Simulation summary

| crystal | space group | case | functional | remark | result | measured |
|---|---|---|---|---|---|---|
| Gd2Au2GaP | P-6m2 | - | DFT (r2SCAN) | - | total magnetic moment per atom 2.42 Bohr magnetons per atom | - |
| MgHfAs2 | I-42d | - | DFT-PBE | - | density 5.237 g/cc; mean nearest-neighbour distance 2.610 angstrom; a 6.106 angstrom; c-axis length 12.00 angstrom; mean bond length between the Hf site and its 4 nearest neighbours 2.592 angstrom | - |
| BaTiO3 | Amm2 | -2.4% biaxial strain in the (001) plane, other dimensions held | DFT-PBEsol | - | minimum optical phonon frequency ω_min at the Γ point (imaginary modes negative) 174.3 1/cm; direction-averaged optical dielectric constant 6.379; isotropically averaged refractive index n(λ → ∞) 2.526 | unstrained BaTiO3 (P4mm): electronic permittivity 5.8 (from n squared); unstrained BaTiO3 (orthorhombic, Amm2): refractive index 2.395 (at 589 nm, least principal value) |
| Mg2CdV2O8 | P21/c | - | DFT (r2SCAN) | - | maximum atom-resolved spin moment 0.000 μ_B | - |
| Ba2TiSiO6 | Fm-3m | - | PW91 | - | calculated lowest direct bandgap 2.232 eV | - |
| K2OsCl5Br | I4mm | ε_biax = +3% in the (001) plane | SevenNet-l3i5 (machine-learned potential) | - | E(ε) − E(0) 1.732 meV/atom; half-trace of the in-plane stress tensor (compression negative) 0.324 GPa | - |
| GaS | R-3m | ε_biax = +2.4% in the (0001) plane | r2SCAN+rVV10 | - | minimum optical phonon frequency ω_min at the Γ point (imaginary modes negative) 75.27 1/cm | - |
| PtTe | R-3m | +3% uniaxial strain along [1-100], other dimensions held | PBE+D3(BJ) | - | mean nearest-neighbour distance 2.621 angstrom; min. Te–1NN distance 2.621 angstrom; d_max from Te to its first coordination shell 2.625 angstrom | - |
| InMnF4 | P-43m | - | DFT-PBEsol | - | mean atomic volume 18.0 Å³ per atom | - |
| AgFeC2O6 | R-3 | -1% uniaxial strain along [0001] | DFT-PBE | not the ground state | maximum atom-resolved spin moment 3.805 μ_B; E(ε) − E(0) 0.161 meV/atom; uniaxial stress σ (positive in tension) -0.486 GPa | - |
| Ba2AlTaO6 | P4/mmm | +3.6% [100]/[001] shear strain | DFT-PBEsol | doubtful | hole effective mass mh* harmonically averaged over directions 1.323 m0 | - |
| TiO2 | Fd-3m | ε_biax = -1.2% in the (001) plane | LAK | doubtful | hole effective mass mh* harmonically averaged over directions 1.380 m0 | unstrained TiO2 (anatase, I41/amd): hole mass 0.8 m_e |